r2SCAN+rVV10 predicts that gadolinium-doped GaN, hexagonal BN-like polymorph with planarity enforced, 33.3% cation-site doping (in-plane lattice fixed to that of wurtzite (0001) at +2% biaxial strain, one Ga32Gd16N48 special quasirandom structure) has an effective coordination number of Ga of 3.4, a mean bond length of Ga of 1.931 Å, an effective coordination number of Gd of 4.3, a mean bond length of Gd of 2.265 Å, an effective coordination number of N of 2.9 and a mean bond length of N of 1.977 Å.
r2SCAN+rVV10 gives GaN in the flat-layer P6_3/mmc-type hexagonal structure (planarity imposed), with Li on 2.08% and Hf on 4.17% of cation sites (relaxed lattice parameters and positions (zero stress), one Ga45Hf2LiN48 SQS, no configurational averaging) an effective coordination number of Ga of 3.5, a mean bond length of Ga of 1.942 Å, an effective coordination number of Hf of 4.4, a mean bond length of Hf of 2.072 Å, an effective coordination number of Li of 3.4 and a mean bond length of Li of 2.016 Å.
r2SCAN+rVV10 gives GaN in the flat-layer P6_3/mmc-type hexagonal structure (planarity imposed), with Ca on 4.17% and Ge on 4.17% of cation sites (relaxed lattice parameters and positions (zero stress), one Ga44Ca2Ge2N48 SQS, no configurational averaging) an effective coordination number of Ga of 3.6, a mean bond length of Ga of 1.947 Å, an effective coordination number of Ca of 4.6, a mean bond length of Ca of 2.238 Å, an effective coordination number of Ge of 4.3 and a mean bond length of Ge of 1.939 Å.
r2SCAN+rVV10 predicts that GaN in the flat-layer P6_3/mmc-type hexagonal structure (planarity imposed), with Zn on 12.5% and Ge on 12.5% of cation sites (relaxed lattice parameters and positions (zero stress), one Ga36Zn6Ge6N48 SQS, no configurational averaging) has an effective coordination number of Ga of 3.5, a mean bond length of Ga of 1.937 Å, an effective coordination number of Ge of 4.0, a mean bond length of Ge of 1.910 Å, an effective coordination number of Zn of 3.5 and a mean bond length of Zn of 1.996 Å.